DFT results

An O atom (bonded to 2 In and 2 Ga; 3.43 Å from the defect) at interstitial H (charge +1; as a hydroxyl; nearest metals In at 2.5 Å, Ga at 2.6 Å, Ga at 2.7 Å, Zn at 2.7 Å and In at 3.0 Å) in amorphous InGaZnO4 was studied in r2SCAN meta-GGA (remark: such values missed their lab check; a learned potential made the glass), where its quadrupole coupling C_Q of ¹⁷O equals -2.23 MHz and its field-gradient asymmetry η equals 0.49.